PdVS2 (P-6m2) was studied in r2SCAN, where its nearest neighbours (Pd–S) equals 2.29 Å and its nearest neighbours (V–S) equals 2.32 Å.
Within r2SCAN, TaRuP (Pnma) is found to have an elastic constant (C44) of 141 GPa, an elastic constant (C55) of 139 GPa and an elastic constant (C66) of 126 GPa.
Within r2SCAN, BaY2PdSe4 (Cmcm) is found to have a r2SCAN gap without the coupling of 0.67 eV.
LaMn2P2 (I4/mmm) was studied in r2SCAN, where its field gradient Vzz (La) equals 0.47 ×10²¹ V/m², its field gradient's asymmetry (La) equals 0.00, its quadrupole coupling size (La) equals 2.34 MHz, its highest NQR line (La) equals 0.502 MHz, its field gradient Vzz (Mn) equals 2.21 ×10²¹ V/m² and its field gradient's asymmetry (Mn) equals 0.00.
C10H8CdClN3S (P-1) was studied in r²SCAN+rVV10, where its distance to the next valence band equals 0.00 eV.
Y2O3 (Pbca) was studied in r2SCAN, where its electrons per atom (filled shells, Y 4d) equals 1.2, its band centre from the valence band top (filled shells, Y 4d) equals -1.92 eV, its electrons per atom (filled shells, O 2p) equals 4.9 and its band centre from the valence band top (filled shells, O 2p) equals -1.30 eV.
HfZrSn (P-62m) was studied in r2SCAN, where its bulk modulus equals 118 GPa.
Within r2SCAN, La2Rh6SnB (R-3m) is found to have a field gradient Vzz (Sn) of -17.9 ×10²¹ V/m², a field gradient's asymmetry (Sn) of 0.00, a field gradient Vzz (B) of -0.06 ×10²¹ V/m², a field gradient's asymmetry (B) of 0.00, a quadrupole coupling size (B) of 0.057 MHz and a highest NQR line (B) of 0.029 MHz.
Within r²SCAN+U, Tl2CdFeF6 (Immm) is found to have a nearest neighbours (Fe–F) of 2.05 Å, a nearest neighbours (Cd–F) of 2.21 Å and a nearest neighbours (Tl–F) of 3.00 Å.
Within r2SCAN, Ac2TiVS6 (P21/c) is found to have a nearest neighbours (Ti–S) of 2.41 Å, a nearest neighbours (V–S) of 2.46 Å and a nearest neighbours (Ac–S) of 2.98 Å.
Within r²SCAN+U, Bi2CoTiO6 (R3) is found to have a bulk over shear modulus of 2.86, a longitudinal sound speed of 4.32 km/s, a transverse sound speed of 2.11 km/s, a mean sound speed of 2.37 km/s, a Debye temperature of 302 K and a minimum lattice thermal conductivity of 0.87 W/(m K).
Within r²SCAN+U+rVV10, Sr2MnSnCl8 (P2/m) is found to have a field gradient Vzz (Sr) of 1.50 ×10²¹ V/m², a field gradient's asymmetry (Sr) of 0.23, a quadrupole coupling size (Sr) of 11.1 MHz, a highest NQR line (Sr) of 1.84 MHz, a field gradient Vzz (Mn) of 1.06 ×10²¹ V/m² and a field gradient's asymmetry (Mn) of 0.38.
Zr3TiRh2 (P4mm) was studied in r2SCAN, where its interband ε2 (0.5 eV) equals 91, its interband ε2 (0.75 eV) equals 55, its interband ε2 (1 eV) equals 33, its interband ε2 (1.25 eV) equals 33, its interband ε2 (1.5 eV) equals 32 and its interband ε2 (2 eV) equals 30.
Mn3O5F (C2/m) was studied in r²SCAN+U, where its bulk modulus equals 205 GPa.
Within HSE06, Bi3SnSe6 (P2_1/m) is found to have a computed band gap with spin-orbit coupling of 0.00 eV.
Within r2SCAN, LiMgGe (Pmmn) is found to have a mean Bader basin volume (Li) of 3.7 Å³, a mean Bader basin volume (Mg) of 6.9 Å³ and a mean Bader basin volume (Ge) of 41.5 Å³.
La2Rh3PdSi4 (P-4m2) was studied in r2SCAN, where its width of hyperbolic range equals 0.00 eV and its mean interband ε2 from 800 to 2500 nm equals 39.
C15H10ClNO (P-1) was studied in r²SCAN+rVV10 shifted to the HSE06 gap, where its refractive index at long wavelengths equals 1.88, its electronic permittivity equals 3.52, its refractive index at 589 nm equals 1.95, its birefringence at long wavelengths equals 0.557, its birefringence at 589 nm equals 0.655 and its Abbe number equals 16.
Within r²SCAN+rVV10 shifted to the HSE06 gap, TlTmIn2Cl6 (R-3) (remark: 4f levels left out) is found to have an onset of direct absorption at 1 per μm of 3.77 eV, a computed onset above band gap of 0.13 eV, an onset of direct absorption at 10 per μm of 4.25 eV, a direct absorption at 589 nm of 0.00 per μm and an efficiency of an ideal solar cell 0.5 μm thick by direct absorption of 0.4 %.
SrZrBi (P4/nmm) was studied in r²SCAN+rVV10, where its volume equals 30.3 Å³/atom.
Y4S3 (C2/m) was studied in r2SCAN, where its bulk modulus equals 82 GPa.
Within r²SCAN+rVV10, K3BiPu3Se8 (R-3m) is found to have a mean Bader basin volume (K) of 21.9 Å³, a mean Bader basin volume (Bi) of 24.2 Å³, a mean Bader basin volume (Pu) of 21.1 Å³ and a mean Bader basin volume (Se) of 38.6 Å³.
Within r2SCAN, LaMgRu (C2/m) is found to have an elastic constant (C11) of 105 GPa, an elastic constant (C12) of 52.1 GPa, an elastic constant (C13) of 50.1 GPa, an elastic constant (C22) of 84.0 GPa, an elastic constant (C23) of 42.9 GPa and an elastic constant (C33) of 80.2 GPa.
Within r2SCAN, TmPt2Si (Pnma) is found to have a permittivity at 633 nm (ε1) of 7.6 and a permittivity at 633 nm (ε2) of 21.
Within HSE06, C14H26N4O8S (P1) is found to have a computed least direct gap of 6.27 eV and a computed band gap with spin-orbit coupling of 6.24 eV.
V12IrAl3 (Pmmm) was studied in r2SCAN, where its largest spin moment within a sphere equals 0.43 μB.
Within r²SCAN+U, Ba2LaCu2CoO7 (Pmmm) is found to have a volume of 13.9 Å³/atom.
Within r²SCAN+rVV10, SrLaAgS3 (C2/m) is found to have an electrons per atom (filled shells, Ag 4d) of 9.9, a band centre from the valence band top (filled shells, Ag 4d) of -3.37 eV, an electrons per atom (filled shells, La 5d) of 1.8, an electrons per atom (filled shells, La 4f) of 0.2, a band centre from the valence band top (filled shells, La 4f) of -1.76 eV and an electrons per atom (filled shells, S 3p) of 5.0.
Within r²SCAN+U, KMnInF6 (P-31c) is found to have a distance to the next valence band of its spin of 0.00 eV and a distance to the valence top of the other spin of 2.93 eV.
TlTm2CuS4 (Cmcm) was studied in r2SCAN, where its electron density of states mass equals 1.0 m_e, its effective density of conduction states at 300 K equals 2.5e+19 per cm³, its distance to the next conduction band equals 0.00 eV, its hole mass equals 0.86 m_e, its hole density of states mass equals 0.98 m_e and its effective density of valence states at 300 K equals 2.4e+19 per cm³.
Within r²SCAN shifted to the HSE06 gap, Li2UMo2O10 (P-1) is found to have a refractive index at 589 nm (at 17° from a) of 1.88, a refractive index at 589 nm (at 32° from b) of 1.92 and a refractive index at 589 nm (at 20° from c) of 1.95.
Li4CoRuO6 (C2) was studied in HSE06, where its computed band gap equals 2.76 eV.